DFT results

At the r2SCAN level, Cd3 S2 Se1 (P3m1) shows a unit cell dimension a of 4.214 angstrom and a unit-cell edge length c of 10.34 angstrom.
At the PBEsol level, neutral V_Cu in Ag1 Al1 Cu1 (Imm2) (27-atom cell) shows a DOS within ~0.4 eV of EF of 0.246 states/eV per atom.
At the PBE level, a (11-20) slab of Au1 Pt1 (P-6m2) (9.7 Å film) (remark: doubtful) shows a DOS within ~0.2 eV of EF of 0.654 states/eV per atom.
At the PBE+D3(BJ) level, an ultrathin sheet of Hg1 S3 Sb1 (P-1) (2 layers) shows a cleaving energy of 0.35 J m⁻².
At the PBE level, NiZnSe2 (R-3m) shows a volume per atom of 17.4 Å^3/atom.
According to PBE, the (001) surface of InScO3 (C2/m) (13.1 Å film) (remark: doubtful: it includes the strain energy of another functional's geometry) has a surface energy γ of 0.69 J m⁻².
At the HSE06@PBE level, Lu1 O4 Ta1 (P2/c) shows a computed band gap of 6.30 eV.
According to PET-MAD-S 1.6 (machine-learned potential), a (100) slab of As2 Ba1 Cu2 (I4/mmm) (6.3 Å film) has a surface energy γ of 0.89 J m⁻².